crystal; space group; system; functional; remark; result
FeNiB; Amm2; Pt substituting for Ni (site 2 of 3), 1 in 8; PBE; -; "density of states within about 0.4 eV of the Fermi level 0.819 states/eV per atom; spin polarisation near the Fermi level -33.81 %; net spin moment of the cell 16.17 μB; largest spin moment on one atom 2.048 μB"
Cd3Zn3Se2Te4; P3m1; neutral Se vacancy (next to 3 Cd and 1 Zn), 36-atom cell; HSE06@PBE; -; "calculated widest gap near the Fermi level 1.077 eV; calculated gap between filled and empty levels 1.077 eV"
Hf3AlN; Cmcm; -; r²SCAN; -; density of states within about 0.4 eV of the Fermi level 0.458 states/eV per atom
ordered Mg0.25Cd0.25Zn0.5S(11-20) surface; No. 156; 9.8 Å film; r²SCAN; -; electron affinity 3.42 eV
ordered HfGe0.5Si0.5O4; No. 82; -; PBE0@PBE; -; calculated band gap 7.33 eV
ordered Mg0.6Zn0.4O; No. 12; neutral Mg_Zn center, 30-atom cell, from the pure elements; PBEsol; -; formation energy -2.88 eV
Na3Bi; Fm-3m; Ge substituting for Bi, 1 in 8; r²SCAN; doubtful: it includes the strain energy of another functional's geometry; substitution energy 2.02 eV
ordered In0.5Ga0.5S; No. 160; -; HSE06@PBE; -; calculated band gap 1.64 eV
Ge5Si9; R3m; P substituting for Ge (site 1 of 5), 1 in 15; GFN1-xTB (tight binding); -; "calculated widest gap near the Fermi level 0.276 eV; calculated gap between filled and empty levels 0.000 eV"
Li2MoO6Zr; No. 146; neutral Zr_Mo center, 40-atom cell, from the pure elements; PBE; -; formation energy 0.69 eV
ordered Hf0.5Ti0.5Ge0.5Si1.5; -; (100) film, about 9 Å thick (on the ordered crystal's own axes), with Pt for the outermost Ge; r²SCAN; -; work function 4.12 eV
CdSe; -; (10-10) film, about 11 Å thick, with Te for the outermost Se; LDA; -; electron affinity 4.53 eV
InKS2(11-20) surface; No. 166; 7.9 Å film; PBE; -; ionization potential 5.24 eV
O2V(R); -; Bi_V center, under +2.4% of biaxial strain in the (001) plane, 25% Bi; LDA (VWN); -; "density of states within about 0.4 eV of the Fermi level 0.480 states/eV per atom; spin polarisation near the Fermi level 69.20 %; net spin moment of the cell 1.955 μB; largest spin moment on one atom 0.730 μB"
ordered Mg0.5Cd0.25Zn0.25S; No. 166; -; SevenNet-0 (machine-learned potential); -; volume 18.3 Å³/atom
CFO3RbSr(11-20) surface; No. 187; 10.5 Å film; PBEsol; -; calculated band gap 3.75 eV
rock-salt YN; Fm-3m; (110) surface, 3.4 Å film; LDA; -; ionization potential 3.02 eV
ordered In0.25Ga0.75As; No. 38; neutral v_Ga center (site 2 of 2), 32-atom cell, from the pure elements; PBE+D3(BJ); doubtful: it includes the strain energy of another functional's geometry; formation energy 3.07 eV
Al2CuRh(110) surface; No. 123; 4.2 Å film; LDA; -; work function 4.85 eV
ordered In0.5Ga0.5N; No. 123; -; PBEsol; -; "density 7.883 g/cm³; mean distance to the nearest neighbour 2.234 Å; mean distance from Ga to its 6 nearest neighbours 2.237 Å; mean distance from In to its 6 nearest neighbours 2.237 Å"
Ga3P2As; P3m1; (11-20) surface, 3.9 Å film; WC; -; calculated band gap 1.72 eV
Ba2N; No. 166; -; r²SCAN; doubtful; formation energy -0.62 eV/atom
ClF3Sr2(11-20) surface; No. 160; 4.2 Å film; PBE+D3(BJ); -; electron affinity 1.65 eV
PdNiSi2; Pmc21; (010) surface, 11.9 Å film; PBEsol; doubtful: it includes the strain energy of another functional's geometry; surface energy 2.12 J/m2